Computed values

Crystal & Symmetry & System & Theory & Remark & Result \\
\hline
niobium disilicide & P6_222, no. 180 & Sn hopping between interstitial positions & r2SCAN meta-GGA & not checked against measurements & migration energy along [001] 2.27 eV; migration barrier in all three dimensions 2.53 eV; highest saddle-point energy along the Sn diffusion path relative to bulk Sn 6.68 eV \\
reaction Rh(C2H4)2(acac)* → Rh(CH3C(O)CHC(CH2)O)(C2H4)2* + H* on Rh(211) precovered with 7.9 O per nm² & - & 1.78 nm² cell, acac: acetylacetonate & optB88-vdW//rev-vdW-DF2 & the same calculation in rev-vdW-DF2 missed its lab check on clean surfaces' barriers; the surface itself rearranges; it binds differently on the clean surface & coverage-induced shift of the transition-state energy from its clean-surface value, both relative to the gas phase 2.03 eV \\
quartz (silica) & P3_221, no. 154 & Zr-Al pair (Zr_Si–Al_Si), charge 0, spin 1/2, about C1 symmetry, nucleus: Si with 4 O at 1.60 to 1.62 Å, 5.45 Å from the atom with the most spin & HSE06 hybrid DFT & HSE06, which gave the structure, may spread the hole too far; the isotropic part lacks core polarization & ²⁹Si principal hyperfine coupling constant (smallest in magnitude) 0.19 MHz; ²⁹Si A-tensor principal component of second-largest magnitude 0.80 MHz; largest-magnitude principal value of the ²⁹Si hyperfine tensor 0.84 MHz \\
corundum (alumina) & - & Zn-N pair (Zn_Al–N_O), charge 0, spin 1, about C1 symmetry, nucleus: Al with 5 O at 1.84 to 1.96 Å and 1 N at 1.94 Å, 1.94 Å from the atom with the most spin & HSE06 hybrid DFT & - & ²⁷Al quadrupolar coupling constant -2.51 MHz; EFG asymmetry parameter η 0.77; integrated spin magnetization in the atom's Voronoi volume 0.007 electrons; integrated s spin density inside the atomic PAW sphere -0.003 electrons; PAW-sphere p spin population of the atom -0.001 electrons; integrated d spin density inside the atomic PAW sphere 0.004 electrons \\
AlN(0001) slab with three F adatoms per four first-layer Al atoms & - & surface Al atom (bonded to 3 N, and to C of the adsorbate; 1.6 Å below the adsorbate-free surface's top heavy atom) beside reacted InMe3 (split into C2H6In (on Al and F) and CH3 (on Al)), 1.00 nm⁻² coverage & HSE06 ΔSCF on r²SCAN+rVV10 geometries & its lab check passed, but had no case like this; the slab has an unscreened polarization field; the slab's own field lowers the top's lines by roughly 0.55 eV against the substrate's; other products may be lower & XPS chemical shift of Al 2p3/2 from the substrate component -0.91 eV \\
reaction [MoO4]²⁻ + C6H6O ⇌ [MoO3(C6H5O)(OH)]²⁻ in aqueous solution & - & ligand, in any protonation state: phenolate & DLPNO-CCSD(T)/CBS//B3LYP-D4 plus ωB97M-V/SMD solvation with no outer waters & not checked against measurements, and ωB97M-V/SMD's mean absolute error on binding constants is 9.3 log units & log10(Keq) at T = 25 °C -6.3 \\
(21-31) twin in hcp Ru doped with Nb at the boundary & - & areal solute density 1/0.93 nm⁻² & RPBE & only its sign in r2SCAN was checked against measurements & Rice-Wang strengthening energy per solute atom (positive = strengthening, negative = embrittling), solute in its most stable site on either fracture surface 0.00 eV \\
rhombohedral Bi2Se3 & R-3m & vanadium (V, which isn't a vacancy) on Bi's site & r²SCAN+rVV10 with HSE06 band edges & this method missed its lab check on levels & zero-phonon line for hole capture in charge state -1 0.62 eV; relaxation energy for hole capture in charge state -1 0.22 eV; mean energy of the phonons coupled to hole capture by a centre of charge -1 17 meV; lower bound on the Huang–Rhys factor S for hole capture in charge state -1 12.9; classical NMP hole-capture barrier (initial charge state -1) 0.18 eV; photoluminescence linewidth at 300 K for recombination of a valence-band hole with the defect in charge state -1 0.26 eV \\
the aqueous cleavage of the Ti-O bond of TiF3-OTi(OH)3 (a cluster model of TiO2) by H3PO4 & - & 3 further explicit waters, etchant at 1 mol/L, an alternative to the lowest path found, a path on which the metal first binds the new group & ωB97M-V/C-PCM//B3LYP-D4 & this method missed its lab check; the metal has fewer neighbors than in many solids, so may react far more easily than its film; the metal may hold too few waters; ωB97M-V's barriers on metals are below measured ones; forms with a further bridge, which can be much lower, were left out & Gibbs free energy barrier at 25 °C (largest rise from the reactants or any preceding minimum) 57.6 kJ mol⁻¹ \\
Ti_Si substitutional defect at the (114) symmetric [1-10]-tilt grain boundary in C11b MoSi2 & - & solute on the Si site 1.6 Å away from the interface plane, boundary area of 0.81 nm² per solute atom & r2SCAN meta-GGA & not checked against measurements & bulk-to-segregation-site energy difference for the solute, substitutional in bulk MoSi2 as reference (negative = exothermic segregation) -0.29 eV \\
gaseous CrO2(OiPr)2 & - & name: diisopropoxodioxochromium & binary-encounter-Bethe (BEB) theory on G0W0 levels//ωB97X-D3(BJ) & not checked against measurements & maximum total electron ionization cross section σ_max 26.6 Å²; electron energy E_max at peak ionization cross section 84 eV \\
tungsten & Im-3m, no. 229 & free-standing (110) slab, 1.12 nm thick,, 5 layers of atoms, upper face decorated with ordered nitrogen adatoms at an areal density of 7 nm⁻² & PBEsol on rescaled r²SCAN geometries & not checked against measurements & nitrogen adsorption energy ΔE_ads per adatom (referenced to ½ N2, negative if favorable, without zero-point correction) -1.86 eV \\